DFT results

| Compound | System | Functional | Polar ejection angle θ of GeO2 at the moment of escape [°] | Lateral kinetic energy of GeO2 as it clears the surface [eV] | Rovibrational kinetic energy of GeO2 as it clears the surface [eV] | Total kinetic energy of the slab atoms at the moment the GeO2 comes clear [eV] | Δr_max of the slab atoms as the ejected GeO2 comes clear [angstrom] |
|---|---|---|---|---|---|---|---|
| initially bare Ge(100), with buckled dimers (p(2×2)), then modified (added O: 18.8 per nm²) | recoil ejection of GeO from the surface, kick along the outward normal to the group GeO as a whole with ligands that it shared with its neighbours, which has 3 Ge-O and 1 O-Ge bonds to the surface and whose Ge lies 1.11 Å below the highest atom, 1.28 nm² cell at 0 K, one trajectory after a recoil of 18.21 eV | r²SCAN molecular dynamics | 56 | 1.01 | 1.30 | 2.59 | 2.17 |